Simulation summary

Task: estimate the r2SCAN meta-GGA result for the (101) facet of Ba2 Ga1 Pr1 S5 in Fmmm.
Answer: surface energy 0.5 J/m²

Q: What does r2SCAN meta-GGA give for the GdAl$_{2}$Ge$_{2}$(10$\bar{1}$3) surface in P$\bar{3}$m1, no. 164?
A: The surface energy is 0.8 J/m².

Task: estimate the r2SCAN meta-GGA result for the (113) surface of ScNiGa5 in P4/mmm (no spin).
Answer: surface energy 1.1 J/m²

Q: What does r2SCAN meta-GGA give for the LiRh$_{2}$Sb(110) surface in Fm$\bar{3}$m, no. 225?
A: The surface energy is 1.2 J/m².

Task: estimate the r2SCAN meta-GGA result for the (210) facet of Bi1 Ir6 O36 Y17 in P1 (remark: may be polar).
Answer: surface energy 1.5 J/m²

Task: estimate the r2SCAN meta-GGA result for the TbSnO$_{3}$Cl(001) surface in C2/m, no. 12.
Answer: surface energy 0.5 J/m²

Task: estimate the DFT (PBEsol) result for the (010) surface of AlSn15O32 in Fmmm.
Answer: surface energy 1.2 J/m²

Task: estimate the r²SCAN+U result for the Cs$_{3}$Fe$_{2}$F$_{9}$(10$\bar{1}$1) surface in P6$_{3}$/mmc, no. 194.
Answer: surface energy 0.2 J/m²

Q: What does r2SCAN meta-GGA give for the CaMg$_{8}$Hg$_{3}$Zn$_{4}$S$_{16}$(114) surface in I$\bar{4}$m2, no. 119?
A: The surface energy is 0.5 J/m².

Task: estimate the r²SCAN+rVV10 result for the As$_{4}$Se$_{3}$(100) surface in Pnma, no. 62.
Answer: surface energy 0.2 J/m²

Q: What does r²SCAN+rVV10 give for the Bi$_{3}$SbSe$_{6}$(0001) surface in R3m, no. 160?
A: The surface energy is 0.1 J/m².

Task: estimate the r2SCAN meta-GGA result for the Ni$_{8}$Si$_{2}$P(201) surface in C2/m, no. 12 (spin polarisation off).
Answer: surface energy 1.9 J/m²